First-principles data

crystal & theory & q at EF = E_VBM + Eg/2 [e] & upper limit of the stable charge-state range [e] & most negative stable charge state [e] \\
\hline
chlorine substituting for sulfur in a free-standing 2H Janus WSSe single layer & dielectric-dependent range-separated hybrid r²SCAN & 1 & 1 & -1 \\